Calculated properties

PBEsol run on SrHfO₃ crystallized in a perovskite lattice, (110) epilayer with 0% biaxial strain, sp. gr. P1̄ (remark: not checked against measurements) finished: energy cost of straining the stress-free cell = 0.5 meV per formula unit, mean in-plane stress σ_∥ (tension positive) = -0.1 GPa
transition-state theory on optB88-vdW//r²SCAN+rVV10 run on amorphous SiO₂ with 4.1 OH/nm², reaction MoOF4 → MoOF3* + F* at a full inhibitor layer of bis(dimethylamino)dimethylsilane (bound by SiMe2(NMe2)2 + H* → SiC4H12N* + C2H7N; 2.1 per nm²), 10 Pa gas pressure, 1.45 nm² cell (remark: not checked against measurements; from a constrained structure, not a true saddle; one patch of a glass that a learned potential made; the slab has a lower form; with estimated vibrations) finished: common logarithm of the forward reaction rate coefficient (per second, from the adsorbed state) at 400 °C = 0.7